Computed values

With DFT-PBEsol, we obtain for Ca3SnF2 in Cmcm a B_0 of 45 GPa.